Simulation summary

At the hybrid DFT (HSE06) level, a 2D form of ordered In0.5Ga0.5Cl3 shows a mean in-plane Young's modulus of the sheet of 24.31 N/m.